Calculations on interstitial O next to a vacancy of Al in Os2Al3 [I4/mmm] (vacancy on the 2a Al site) with LAK + defect scattering theory (remark: not checked against measurements; only metastable, as the same atoms are lower as a pair) yield a residual resistivity in the dilute limit (averaged over directions) of 66.3 μΩ cm per at.%.